Computed values

compound  case  method  result
diamond (C)  interstitial As atom (As_i), q = +1, spin state 2S = 2  r2SCAN meta-GGA  interatomic distance r(As–C) to the 5th closest C atom 2.04 Å; spring constant along the line from arsenic to the 5th closest carbon atom 4.7 eV/Å²
3C-SiC  interstitial As atom (As_i), in the q = +5 charge state  DFT (PBEsol)  d(As–C) to the closest C atom 1.91 Å; radial force constant of the shortest As–C pair 12.2 eV/Å²; interatomic distance r between As and its 2nd–4th closest C atoms 1.93 Å; As–C stretching force constant for the 2nd to 4th nearest C atoms 11.2 eV/Å²